InAlPAs (P3m1), (11-20) surface, 10.3 Å film; DFT (PBE); ionisation energy 5.2 eV
Mo1 Te4 W1 (P-6m2), neutral interstitial Li, relative to the pure elements, supercell of 24 atoms; PET-OMat-S (machine-learned potential) (remark: doubtful: it includes the strain energy of another functional's geometry); formation energy E_f -0.2 eV
Ru2 Sc1 Si2 Ta1 (Pmn21), neutral Ru antisite on the Ta site, 24 atoms/cell; r2SCAN meta-GGA; DOS within ~0.4 eV of EF 0.497 states/eV per atom
Mn1 Ni1 Se1 Te1 (P3m1), (11-20) slab, slab thickness = 5.8 Å; DFT (PBEsol) (remark: doubtful: it includes the strain energy of another functional's geometry); surface formation energy 0.5 J m⁻²
hcp Cu (P63/mmc), (0001) surface, 6.2 Å film; DFT (PBE); E_vac − EF 4.6 eV; vs experiment: Cu (Fm-3m): work function 4.48 eV
AuCuI2 (P3m1), (11-20) surface, 8.9 Å film; DFT (PBE); ionisation energy 5.2 eV
epsilon-Ag3Sn (Pmmn), (100) slab, slab thickness = 7.3 Å; DFT (PBE); E_vac − EF 4.4 eV
Hf1 O4 Si1 (Cmmm), (010) slab, slab thickness = 13.0 Å; HSE06@PBE; electron affinity 5.1 eV
C54-TiSi2, substitutional Hf impurity at the Ti site, 8.33% Hf doping; DFT (PBE); DOS within ~0.4 eV of EF 0.364 states/eV per atom
Mo1 S8 V1 W2 (Pmm2), substitutional Nb impurity at the W site (site 2 of 2), 1 out of 4; PET-OMat-S (machine-learned potential) (remark: doubtful: it includes the strain energy of another functional's geometry); substitutional energy -0.4 eV
Ge3 N8 Si3 (P-6), neutral N antisite on the Si site, 28 atoms/cell; DFT (PBE) (remark: doubtful); total spin magnetic moment of the cell 0.499 Bohr magnetons; maximum site-projected spin moment 0.141 Bohr magnetons
fluorite-type AuAl2; DFT-LDA; DOS within ~0.2 eV of EF 0.308 states/eV per atom; avg. Fermi velocity vF 10.83 10⁵ m/s
S1 Se2 Te1 Zn4 (Pm); PBE+D4; calculated largest gap near EF 0.837 eV; calculated highest occupied to lowest unoccupied eigenvalue gap 0.837 eV
S4 V1 W1 (C2/m), isolated sheet, 3 layers thick; PBE+D3(BJ); E_vac − EF 5.9 eV
Al4 C5 Zr2 (R-3m); DFT-LDA; DOS within ~0.4 eV of EF 0.169 states/eV per atom
hexagonal Y2O2S, (11-20) slab, slab thickness = 5.6 Å; DFT (PBEsol); electron affinity 2.1 eV
Ca2 Ga1 Sn1 (Amm2), (010) slab, slab thickness = 6.8 Å; DFT-LDA; DOS within ~0.2 eV of EF 0.700 states/eV per atom
3R-NbS2, isolated sheet, number of layers: 1; PBE+D3(BJ); E_vac − EF 6.0 eV
Mo1 Ni1, (001)-oriented slab, ~11 Å slab cut parallel to {001} of the tetragonal parent structure, with W occupying the outermost Mo sites; r2SCAN meta-GGA; DOS within ~0.2 eV of EF 0.903 states/eV per atom; spin polarization ratio near the Fermi energy 1.65 %; maximum site-projected spin moment 0.842 Bohr magnetons
beta-Si3N4 (P63/m), (0001) surface, 5.8 Å film; DFT (PBEsol); ionisation energy 6.2 eV
AgAu3Hg4Te4I4 (Pm); PET-OMAD-S (machine-learned potential) (remark: doubtful: the cell and its end members may not have kept one structure); mixing energy relative to AgHgTeI and AuHgTeI in the Pmma structure -0.780 meV atom⁻¹
Cu4 Si2 Zr3 (P31m); DFT (PBE); a 6.390 Å; c-axis lattice parameter 3.990 Å
Fe3Ni2 (C2/m); MACE-MPA-0 (machine-learned potential) (remark: without LO-TO splitting); maximum zone-center phonon frequency (no LO-TO splitting) 230 cm⁻¹
Ge1 Ni1 (R-3m), (11-20) slab, slab thickness = 7.0 Å; SevenNet-0 (machine-learned potential); surface formation energy 0.7 J m⁻²